Q: What does PBEsol give for a neutral Ta vacancy (site 1 of 3) in Ta3NbTi2C6 (P3m1) (48-atom cell)?
A: The DOS within ~0.4 eV of EF is 0.283 states/eV per atom.

Q: What does HSE06 give for Cl2 Se12 Y21 (P-3, trigonal) (far pair)?
A: The DOS within ~0.4 eV of EF is 0.563 states/eV per atom.

Task: estimate the HSE06+D3(BJ) result for Sb(S) (site 2 of 7) in S7 Se1 Ta1 W3 (Cm, monoclinic) (1 in 14).
Answer: DOS within ~0.4 eV of EF 0.287 states/eV per atom

Q: What does HSE06 give for a neutral Ga-on-Au antisite in TiAuZnGa (Pmmm) (32-atom cell)?
A: The DOS within ~0.4 eV of EF is 0.427 states/eV per atom.